{"formula": "C2Ga2MnTa3", "sg": "P3m1, #156", "xc": "DFT-r2SCAN", "electron occupation of the 4p subshell per gallium atom": 2.3, "band center ε_4p − EF of occupied Ga states [eV]": -3.58, "electron occupation of the 2p subshell per carbon atom": 3.3, "band center ε_2p − EF of occupied C states [eV]": -5.25}
{"formula": "As4La2Rh3V", "sg": "P-4m2, #115", "xc": "DFT-r2SCAN", "electron occupation of the 5d subshell per lanthanum atom": 2.1, "band center ε_5d − EF of occupied La states [eV]": -2.75, "electron occupation of the 4f subshell per lanthanum atom": 0.2, "band center ε_4f − EF of occupied La states [eV]": -1.79, "electron occupation of the 3d subshell per vanadium atom": 3.9, "band center ε_3d − EF of occupied V states [eV]": -1.49}